Computed values

Q: What does r2SCAN give for a Ga atom (bonded to 4 O; 3.13 Å from the defect) at an O vacancy holding one H (charge -1; as H on metal; the missing O was bonded to 1 In, 1 Ga and 2 Zn; nearest metals Ga at 1.9 Å, Zn at 2.1 Å, In at 2.3 Å, Ga at 2.4 Å and Zn at 2.5 Å) in amorphous InGaZnO4 (cooled at 270 K/ps) (remark: not checked against measurements; a learned potential made the glass; metals trap two of the electrons, and in HSE06 such forms are almost never as stable as charge +1; without the cell's charged background, about 0.2 eV higher per unit of positive charge; with the core hole its sign may differ)?
A: The initial-state gallium 1s core-electron binding energy minus its mean value in the film without defects is -0.16 eV and the initial-state ΔBE(Ga 1s) vs. the same atom without the defect is 0.07 eV.